PET-MAD-S 1.6 (machine-learned potential) predicts that Li (Im-3m) (started as I-43d) has a structural energy difference ΔE relative to the fcc phase of 10.49 meV per atom.
LDA (VWN) predicts that Tc (Im-3m) (remark: doubtful: it includes the strain energy of another functional's geometry) has a structural energy difference ΔE relative to the fcc phase of 202.7 meV per atom.
MACE-MPA-0 (machine-learned potential) gives bcc Ni a structural energy difference ΔE relative to the fcc phase of 85.16 meV per atom.
EAM (force field) predicts that Al (#63) (remark: doubtful: it relaxed to a cell whose proportions differ from the given one's by over 8%) has a structural energy difference ΔE relative to the fcc phase of 93.77 meV per atom.
rSCAN predicts that body-centered cubic Ag (remark: doubtful: it includes the strain energy of another functional's geometry) has a structural energy difference ΔE relative to the fcc phase of 25.90 meV per atom.
PBE+SOC predicts that Ir (#227) (remark: doubtful: it includes the strain energy of another functional's geometry) has a structural energy difference ΔE relative to the fcc phase of 722.2 meV per atom.
GGA-PBE gives bcc Pt (remark: doubtful) a structural energy difference ΔE relative to the fcc phase of 87.23 meV per atom.